## Li2SnS2Se (space group Cmc21)
PET-OMAD-S (machine-learned potential) results
volume: 22.9 Å³ per atom